Computed values

[HSE06] P_Si–H complex near the interface between SiO2 and the polar faces of 4H-SiC, 5.8 Å into the 4H-SiC from interface 1, the Si face, (0001), of 4H-SiC against SiO2 (remark: one site in one model; a metastable level; the passivant doesn't stay bonded at the defect; this method missed its lab check): ε(+2/+1) − E_VBM, 4H-SiC = 2.06 eV, ε(+1/0) − E_VBM, 4H-SiC = 0.69 eV